With r2SCAN on HSE06 geometries, we obtain for the Zr(Hf)-W(Hf) complex in monoclinic hafnia (P2_1/c) (charge state 0, total spin 1, approximate point group C1) a net unpaired spin on all hafnium atoms combined of 0.07 electrons, a net unpaired spin on all oxygen atoms combined of 0.45 electrons, a net unpaired spin on all tungsten atoms combined of 1.47 electrons and a net unpaired spin on all zirconium atoms combined of 0.02 electrons.